First-principles data

When CaScZn4 [F-43m] is calculated with r²SCAN, the interband ε2 (3 eV) is 6.9 and the interband ε2 (5 eV) is 5.7.
We ran r²SCAN on ScPd3Al2 [P4/mmm] and found that its interband ε2 (0.5 eV) is 25, its interband ε2 (0.75 eV) is 37, its interband ε2 (1 eV) is 39, its interband ε2 (1.25 eV) is 24, its interband ε2 (1.5 eV) is 14 and its interband ε2 (2 eV) is 7.4.
When ScHf2Rh3 [P4/mmm] is calculated with r²SCAN, the interband ε2 (0.5 eV) is 51, the interband ε2 (0.75 eV) is 21, the interband ε2 (1 eV) is 11, the interband ε2 (1.25 eV) is 10, the interband ε2 (1.5 eV) is 10 and the interband ε2 (2 eV) is 9.4.
We ran r²SCAN on YRh4ZnIn2 [P4/mmm] and found that its interband ε2 (3 eV) is 14 and its interband ε2 (5 eV) is 7.7.
We ran r²SCAN on MgIn2 [Cmcm] and found that its interband ε2 (3 eV) is 3.6 and its interband ε2 (5 eV) is 0.80.
When Au5Ga4 [I4/m] is calculated with r²SCAN, the interband ε2 (0.5 eV) is 89, the interband ε2 (0.75 eV) is 73, the interband ε2 (1 eV) is 58, the interband ε2 (1.25 eV) is 33, the interband ε2 (1.5 eV) is 26 and the interband ε2 (2 eV) is 20.
We ran r²SCAN on Rh5Zn4In [P4/mmm] and found that its interband ε2 (3 eV) is 9.9 and its interband ε2 (5 eV) is 4.7.
We ran r²SCAN+rVV10 on Ca3Te2 [R-3m] and found that its interband ε2 (0.5 eV) is 11, its interband ε2 (0.75 eV) is 4.4, its interband ε2 (1 eV) is 2.5, its interband ε2 (1.25 eV) is 2.0, its interband ε2 (1.5 eV) is 1.8 and its interband ε2 (2 eV) is 3.9.
We ran r²SCAN on Ni5Pt [P-62m] and found that its interband ε2 (0.5 eV) is 87, its interband ε2 (0.75 eV) is 41, its interband ε2 (1 eV) is 37, its interband ε2 (1.25 eV) is 43, its interband ε2 (1.5 eV) is 37 and its interband ε2 (2 eV) is 21.
We ran r²SCAN on VMoB2 [Amm2] and found that its interband ε2 (3 eV) is 14 and its interband ε2 (5 eV) is 15.
We ran r²SCAN on Ca2Pt2GaGe3 [Cm] and found that its interband ε2 (3 eV) is 12 and its interband ε2 (5 eV) is 8.8.
We ran r²SCAN+rVV10 on Y6Bi3Sb2Se [C2/m] and found that its interband ε2 (3 eV) is 12 and its interband ε2 (5 eV) is 9.6.